{"formula": "TiZnSb₂O₆", "sg": "R-3m", "xc": "r2SCAN+rVV10", "density [g cm⁻³]": 5.63, "decomposition energy (negative if stable) [meV atom⁻¹]": 219, "E_coh [eV atom⁻¹]": 4.79}
{"formula": "LiOH·H2O", "sg": "C2/m", "xc": "r2SCAN+rVV10", "total magnetic moment per atom [μB per atom]": 0.00}
{"formula": "CoTaAs₂", "sg": "Pnma", "case": "(101) face, no spin", "xc": "PBEsol", "E_surf [J m-2]": 0.90}
{"formula": "tetragonal bismuth cobaltite", "xc": "r²SCAN", "mean atomic volume [Å3/atom]": 13.1}